## trigonal Sn6Cu3Ag2Pd in P3m1
PET-OMat-S (machine-learned potential) results
lowest optical phonon frequency at Γ (imaginary shown as negative): 34.50 1/cm

## Sr4AuIn3 in Pmm2
GGA-PBEsol results
remark: doubtful: it relaxed to a cell whose proportions differ from the given one's by over 8%
lowest optical phonon frequency at Γ (imaginary shown as negative): 28.57 1/cm